Calculated properties

a-InGaZnO₄ model prepared by cooling at 3 K/ps, O atom (bonded to 1 Ga and 3 Zn; 3.07 Å from the defect) at interstitial H (charge -1; as a hydroxyl; nearest metals Ga at 2.6 Å, Ga at 2.6 Å, Zn at 3.1 Å, Zn at 3.1 Å and Zn at 3.2 Å); DFT-r2SCAN (remark: such values missed their lab check; a learned potential made the glass; metals trap two of the electrons, and in HSE06 such forms are almost never as stable as charge +1; includes a lasting rearrangement of the glass); nuclear quadrupole coupling constant C_Q of ¹⁷O: -2.29 MHz; electric field gradient asymmetry parameter: 0.47